First-principles data

## cubic ZrTi$_7$N$_8$ in #225
HSE06 results
computed band-gap energy: 0.00 eV

## orthorhombic Ba$_2$ZnAs$_2$ in #72
G0W0 with spin-orbit coupling results
computed band-gap energy: 1.32 eV

## monoclinic Cu$_2$SiTe$_3$ in #9
r²SCANh results
computed band-gap energy: 0.94 eV

## monoclinic Rb$_4$In$_2$S$_5$ in #5
HSE06 results
computed band-gap energy: 2.58 eV